Computed values

Formula & Space group & System & Theory & Remark & Result \\
\hline
Ba2ZnO3 & C2/c & K on Ba's site, site 8f at 0.23 0.21 0.35, in the growth that favours it most & r²SCAN with HSE06 band edges & further charges may be stable & formation energy E$_f$ of the defect with charge +1 for a Fermi level at the top of the valence band 1.62 eV; formation energy E$_f$ of the defect with charge -1 for a Fermi level at the top of the valence band 1.34 eV \\
Zn$_2$CuY$_2$(20$\bar{1}$) slab & C2/m & outermost layer Y$_2$Zn, subsurface Zn & r2SCAN & - & Zn surface-atom displacement along the outward normal, referenced to the slab center -0.19 angstrom; Y surface-atom displacement along the outward normal, referenced to the slab center -0.10 angstrom \\
VMgLa$_2$O$_6$(0001) slab & R$\bar{3}$ & outermost layer Mg, subsurface LaO$_3$ and, on the other side, outermost layer LaO$_3$, subsurface V & r²SCAN+U & - & γ$_{avg}$ 1.53 J/m2; offset of occupied surface levels above the VB edge 0.63 eV; average tensile surface stress (τ$_{11}$ + τ$_{22}$)/2 -0.7 N/m \\
Al$_2$Sr$_3$P$_4$ & C2/c & magnesium-on-aluminum substitution (Mg$_\text{Al}$) & r²SCAN with HSE06 band edges & further charges may be stable & N$_{unpaired}$ (q = 0) 1; N$_{unpaired}$ (q = -1) 0.00 \\
PbGe(PO4)2 & C2/c & (111) surface, ending in 2 O over Pb, from the bulk band edges & r2SCAN & - & electron affinity χ 3.34 eV \\
SnPb$_3$Te$_4$ & Pm$\bar{3}$m & (Pb_Sn + Sn_Pb) defect complex, charge: 0 & r²SCAN+rVV10 & - & swap energy ΔE$_{swap}$ for two nearby atoms -0.02 eV \\
Zn$_2$MgTe$_3$ & Cc & lithium-on-magnesium substitution (Li$_\text{Mg}$) & HSE06 & - & acceptor level (0/-) above E$_v$ 0.08 eV; acceptor level (0/-) below E$_c$ 2.51 eV \\
IrTiP(100) slab & Pnma & outermost layer Ti, subsurface Ir & r2SCAN & - & surface energy γ 2.28 J/m2 \\
Zn$_5$TeSe$_4$ & I$\bar{4}$m2 & - & r2SCAN & - & Zn–Se nearest-neighbor distance 2.47 angstrom; Zn–Te nearest-neighbor distance 2.60 angstrom \\
Al$_2$GeSe & I$\bar{4}$2d & antisite selenium on the aluminum sublattice (Se$_\text{Al}$), in the growth environment that most promotes this defect & r²SCAN with HSE06 band edges & further charges may be stable & formation energy E$_f$ of the defect with charge 0 for a Fermi level at the top of the valence band 3.06 eV; formation energy E$_f$ of the defect with charge -1 for a Fermi level at the top of the valence band 3.91 eV \\
Cd$_4$MgSe$_5$ & I$\bar{4}$ & selenium self-interstitial (Se$_\text{i}$) & r²SCAN+rVV10 with HSE06 band edges & - & double donor level (2+/+) above E$_v$ 0.06 eV; double donor level (2+/+) below E$_c$ 1.88 eV; donor level (+/0) above E$_v$ 0.35 eV; donor level (+/0) below E$_c$ 1.59 eV \\
alpha-lanthanum metaborate(010) slab & - & outermost layer 2 B, subsurface 2 O & r2SCAN & - & surface energy γ 0.62 J/m2 \\